compound & symmetry & functional & result \\
\hline
Ba4Au9Al13 & P-6m2 & DFT (r2SCAN) & density of states at the Fermi energy 0.39 per eV per atom \\
Ca4CuZn3 & Pmm2 & DFT (r2SCAN) & n(Cu 3d) per atom summed over filled states 9.9; barycentre of the filled part of the Cu 3d band referenced to the Fermi energy -3.04 eV; n(Zn 3d) per atom summed over filled states 10; barycentre of the filled part of the Zn 3d band referenced to the Fermi energy -7.38 eV \\
Nb5B2P & I4/mcm & DFT (r2SCAN) & zz component of the B electric-field-gradient tensor in its principal axis system 0.59 ×10²¹ V/m²; η of the EFG at B 0.44; B quadrupolar coupling constant C_Q (absolute value) 0.578 MHz; B NQR frequency ν_NQR (highest line) 0.298 MHz; zz component of the P electric-field-gradient tensor in its principal axis system 2.57 ×10²¹ V/m²; η of the EFG at P 0.00 \\
Rb2Ni2PtSe4 & Fmmm & r2SCAN+rVV10 & m_e* (DOS) 3.4 m_0; N_C (300 K) 1.6e+20 per cm³; energy difference between the first and second conduction bands 0.38 eV; hole effective mass 1.7 m_0; hole DOS mass m_dh 4.0 m_0; N_v at 300 K 2e+20 per cm³ \\
LaMg6Ge2 & P4/mmm & DFT (r2SCAN) & Drude plasma frequency 3.76 eV; Fermi-surface rms average of v_F 6.32 ×10⁵ m/s; ρ_0λ product 24.2 ×10⁻¹⁶ Ω m²; plasma frequency along the direction where it is lowest 3.63 eV; largest intraband plasma frequency 4.01 eV; best-axis ρλ 21.2 ×10⁻¹⁶ Ω m² \\
In2HfO5 & Pnma & DFT (r2SCAN) & formation enthalpy -2.47 eV/atom \\
Zn3SnS2F6 & P-3m1 & DFT (r2SCAN) & compression modulus 45 GPa \\
LiInThBr6 & P-31c & r2SCAN+rVV10 & elastic tensor component C11 29.3 GPa; elastic tensor component C12 15.1 GPa; elastic tensor component C13 12.1 GPa; elastic tensor component C33 16.7 GPa; elastic tensor component C44 7.4 GPa; elastic tensor component C15 4.3 GPa \\
CaMo2O4 & Cm & r2SCAN+U & m_e* (DOS) 5.6 m_0; N_C (300 K) 3.3e+20 per cm³; energy separation to the next conduction band of the same spin 0.41 eV; energy separation to the opposite-spin conduction band minimum 0.33 eV; hole effective mass 4.5 m_0; hole DOS mass m_dh 3.1 m_0 \\
RbCaCoBr5 & C2/c & r2SCAN+U+rVV10 & shortest Co–Br bond length 2.42 Å; shortest Ca–Br bond length 2.76 Å; shortest Rb–Br bond length 3.30 Å \\
LiCa2CuN2 & P4_2/mnm & DFT (r2SCAN) & shear modulus μ 45.4 GPa; tensile modulus 115 GPa; Poisson ratio 0.27; crystal density 3.25 g/cc; K 81.7 GPa; universal elastic anisotropy (A_U) 0.59 \\
YCrW2O8 & P2/c & r2SCAN+U & hull distance 82 meV atom⁻¹; crystal density 7.50 g/cc \\